Within PBEsol on HSE06 geometries, La on Al's site next to La on Al's site in α-Al2O3 [R-3c] (charge -1, spin 1/2, about C1 symmetry, nucleus: O with 3 Al at 1.81 to 2.01 Å and 1 La at 2.45 Å, 2.45 Å from the atom with the most spin) is found to have an isotropic hyperfine interaction with the oxygen-17 nucleus of -68.6 MHz, an anisotropic ¹⁷O hyperfine coupling constant b (A∥ = a + 2b) of -2.21 MHz, a ¹⁷O quadrupole coupling constant of 3.61 MHz and a Voronoi spin population of the atom of 0.050 electrons. A C_O-Sc_Hf pair in monoclinic hafnium oxide [#14] (charge 0, spin 1/2, on the O site with 3 Hf at a mean 2.08 Å, about C1 symmetry, nucleus: O with 3 Hf at 2.04 to 2.11 Å, 2.73 Å from the atom with the most spin) was studied in PBEsol on HSE06 geometries, where its isotropic hyperfine interaction with the oxygen-17 nucleus equals -10.3 MHz, its anisotropic ¹⁷O hyperfine coupling constant b (A∥ = a + 2b) equals -6.72 MHz, its ¹⁷O quadrupole coupling constant equals 0.74 MHz and its Voronoi spin population of the atom equals 0.045 electrons. Within DD-PBE0 on HSE06 geometries, the point defect Nb_Zr in monoclinic zirconia (charge 0, spin 1/2, about C1 symmetry, nucleus: O with 2 Zr at 2.07 to 2.08 Å and 1 Nb at 2.08 Å, 2.08 Å from the atom with the most spin) is found to have an isotropic hyperfine interaction with the oxygen-17 nucleus of 2.27 MHz, an anisotropic ¹⁷O hyperfine coupling constant b (A∥ = a + 2b) of -2.03 MHz and a Voronoi spin population of the atom of 0.015 electrons.